Q: What does AMSET without the carriers' screening of phonons (r2SCAN's bands fitted to HSE06's, with spin-orbit coupling) give for Al2MgGeN4 (space group I-42m)?
A: The POP share of the total hole scattering rate at 300 K (pure crystal) is 43 %, the best-to-worst-axis S²σ ratio at 300 K from AMSET, at the hole concentration that maximises the best-axis S²σ is 1.1, the maximum p-type power factor along the best axis at 300 K from AMSET is 25.9 μW/(cm K²), the AMSET electrical conductivity at 300 K for a hole concentration of 10¹⁹ cm⁻³ is 18 S/cm and the AMSET carrier mobility at a p-type doping level of 10¹⁹ cm⁻³ and T = 300 K is 11 cm²/Vs.

Task: estimate the AMSET without the carriers' screening of phonons (r2SCAN's bands fitted to HSE06's, with spin-orbit coupling) result for WSeS (space group Pnma) (temperature: 300, bands: hse06, carriers: holes, doping: 19).
Answer: POP share of the total hole scattering rate at 300 K (pure crystal) 24 %, 1/τ_POP (holes, pure crystal, 300 K) 0.8 per ps and AMSET thermopower at 300 K for 10¹⁹ cm⁻³ hole doping 290 μV/K

Q: What does AMSET without the carriers' screening of phonons (r2SCAN's bands fitted to HSE06's, with spin-orbit coupling) give for CsCuO2 (space group Cmcm)?
A: The POP share of the total hole scattering rate at 300 K (pure crystal) is 99 %, the best-to-worst-axis S²σ ratio at 300 K from AMSET, at the hole concentration that maximises the best-axis S²σ is 9.5, the maximum p-type power factor along the best axis at 300 K from AMSET is 4.7 μW/(cm K²), the AMSET electrical conductivity at 300 K for a hole concentration of 10¹⁹ cm⁻³ is 1 S/cm and the AMSET carrier mobility at a p-type doping level of 10¹⁹ cm⁻³ and T = 300 K is 1 cm²/Vs.

Q: What does AMSET without the carriers' screening of phonons (r2SCAN's bands fitted to HSE06's, with spin-orbit coupling) give for Sn2CdBeP4 (space group I-4)?
A: The POP share of the total hole scattering rate at 300 K (pure crystal) is 92 %, the best-to-worst-axis S²σ ratio at 300 K from AMSET, at the hole concentration that maximises the best-axis S²σ is 1.2, the maximum p-type power factor along the best axis at 300 K from AMSET is 17.8 μW/(cm K²), the AMSET electrical conductivity at 300 K for a hole concentration of 10¹⁹ cm⁻³ is 190 S/cm and the AMSET carrier mobility at a p-type doping level of 10¹⁹ cm⁻³ and T = 300 K is 119 cm²/Vs.

Task: estimate the AMSET without the carriers' screening of phonons (r2SCAN's bands fitted to HSE06's, with spin-orbit coupling) result for Cd3Se2S (space group Cc).
Answer: POP share of the total hole scattering rate at 300 K (pure crystal) 92 %, best-to-worst-axis S²σ ratio at 300 K from AMSET, at the hole concentration that maximises the best-axis S²σ 1.2, maximum p-type power factor along the best axis at 300 K from AMSET 5.9 μW/(cm K²), AMSET electrical conductivity at 300 K for a hole concentration of 10¹⁹ cm⁻³ 29 S/cm and AMSET carrier mobility at a p-type doping level of 10¹⁹ cm⁻³ and T = 300 K 18 cm²/Vs